DFT results

## NbI adsorbed on Si-terminated NbSi2(10-12)
rev-vdW-DF2 results
remark: this method missed its lab check
ΔEf (vs. Nb(s), HI(g), H₂(g)): -2.01 eV

## CH₃NC(CH₂)NCH₃* on Si-terminated IrSi(011) (setting with b < a < c)
optB88-vdW//rev-vdW-DF2 results
remark: the same calculation in rev-vdW-DF2 missed its lab check
ΔEf (vs. CH₄(g), NH₃(g), H₂(g)): 3.39 eV

## F interstitial in amorphous In-Ga-Zn-O (In:Ga:Zn = 3:2:1), fluoride site at q = -1, bond lengths F–Ga 2.00 Å, F–In 2.30 and 2.51 Å, Fermi level at the CBM, relative to ½F₂
DD-PBE0 results
remark: a learned potential made the glass; not checked against measurements; one site in one model
defect formation energy, q = -1: -3.33 eV

## substitutional F at the O site in a-InGaZnO with In:Ga:Zn = 1:2:1, mean over sites, EF = Ec, versus ½F₂ and ½O₂
HISS results
remark: a learned potential made the glass; not checked against measurements
defect formation energy, q = +1: -0.44 eV

## interstitial O near the interface of amorphous HfO2 on amorphous InGaZn4O7, 3.1 Å into the amorphous InGaZn4O7 from interface 1, bonded to 1 Ga + 1 In + 2 Zn at charge 0, bonded to 1 Ga + 1 In + 2 Zn at charge -2, Fermi level at the VBM of amorphous InGaZn4O7, against O2 molecules
HISS results
remark: one site in one model; includes a wider rearrangement of the stack; not checked against measurements
formation energy (q = 0): 0.36 eV
formation energy (q = -1): 3.25 eV
formation energy (q = -2): 5.36 eV

## SiOH adsorbed on Si-terminated tetragonal MoSi2(112)
RPBE//rev-vdW-DF2 results
remark: the same calculation in rev-vdW-DF2 missed its lab check; the surface itself rearranges
ΔEf (vs. H₂O(g), SiH₄(g), H₂(g)): -0.48 eV

## Cl_i in amorphous InGaZnO₄ with a low mass density of 5.53 g/cm³, three-coordinate chloride site when q = -1, r(Ga–Cl) = 2.45 Å, r(In–Cl) = 2.65 and 2.98 Å, EC − EF = 0, ½Cl₂ reference state
HSE06 results
remark: a learned potential made the glass; not checked against measurements; one site in one model
defect formation energy, q = -1: -1.32 eV

## MoBr adsorbed on the Si-terminated Mo₃Si(110) surface
RPBE//rev-vdW-DF2 results
remark: the same calculation in rev-vdW-DF2 missed its lab check
ΔEf (vs. Mo(s), HBr(g), H₂(g)): -0.76 eV

## Zn(hfac) adsorbed on Rh(111), hfac: hexafluoroacetylacetonate
RPBE//rev-vdW-DF2 results
remark: the same calculation in rev-vdW-DF2 missed its lab check
formation energy w.r.t. Zn(s) + H₂O(g) + CH₄(g) + HF(g) + H₂(g): 11.34 eV

## CH3NHCH adsorbed on Cu(111)
r2SCAN+rVV10//rev-vdW-DF2 results
remark: the same calculation in rev-vdW-DF2 missed its lab check
ΔEf (vs. CH₄(g), NH₃(g), H₂(g)): 2.89 eV

## BO on CsCl-structured RuSi(110), mixed Ru/Si termination
optB88-vdW//rev-vdW-DF2 results
remark: the same calculation in rev-vdW-DF2 missed its lab check
ΔEf (vs. BH₃(g), H₂O(g), H₂(g)): -1.70 eV

## molecular O₂ at an interstitial site in a-In-Ga-O (In:Ga atomic ratio 1:1), at a site beside a void where it rests at charge 0 as a triplet O2 molecule, with O bonded to In at 2.43 Å, and O bonded to In at 2.42 Å, Fermi level at the conduction band minimum, against O2 gas
r2SCAN results
remark: a learned potential made the glass; not checked against measurements, and a related check on crystals missed; without dispersion; one site in one model
defect formation energy, q = 0: 1.33 eV
defect formation energy, q = -1: 0.71 eV
defect formation energy, q = -2: 0.68 eV

## WSi₂ in No. 139, neutral W vacancy
optB86b-vdW on r2SCAN geometries results
remark: not checked against measurements; may not be converged with the cell's size
defect formation energy with the W chemical potential set to bulk W: 2.93 eV

## cyclo[C(CH₂CH₃)(O)CHCHCHCH] surface species on ruthenium (101̄5)
optB88-vdW//rev-vdW-DF2 results
remark: the same calculation in rev-vdW-DF2 missed its lab check
ΔEf (vs. CH₄(g), H₂O(g), H₂(g)): 4.94 eV

## a-Al₂O₃/a-InGaZnO₄ interface with a nearby oxygen vacancy, a-Al₂O₃ side, 2.0 Å from interface 2, site with 2 Al nearest neighbors, Fermi level at the valence band maximum of a-InGaZnO₄, O₂ molecule reference
r2SCAN results
remark: one site in one model; not converged with the cell's size; a lower structure may be missing; not checked against measurements
formation energy (q = +2): 0.20 eV

## CH3C(CH)N adsorbed on Si-terminated CoSi2(111)
RPBE//rev-vdW-DF2 results
remark: the same calculation in rev-vdW-DF2 missed its lab check
ΔEf (vs. CH₄(g), NH₃(g), H₂(g)): 4.02 eV